First-principles data

Task: estimate the r²SCAN+rVV10 result for Pd6Ge2Bi (P-62m, No. 189).
Answer: formation energy -0.4 eV atom⁻¹

Q: What does r2SCAN give for AuTaN2 (P-1, No. 2)?
A: The formation energy is -0.6 eV atom⁻¹.